{"formula": "SiC", "sg": "F-43m", "case": "B on Si's site at the perfect screw dislocation, Burgers vector 1/2⟨110⟩, line along ⟨110⟩, core structure: glide set, reconstructed with a double period, one defect per 12.3 Å of line", "xc": "r²SCAN", "remark": "this method missed its lab check in Si", "binding energy to the dislocation (positive = attractive) for a mid-gap Fermi level, charge state +1 at the core and -1 in the bulk [eV]": 1.35, "defect–dislocation binding energy for q = +1, positive for attraction [eV]": 2.93, "defect–dislocation binding energy for q = 0, positive for attraction [eV]": 1.80, "defect–dislocation binding energy for q = -1, positive for attraction [eV]": 0.64}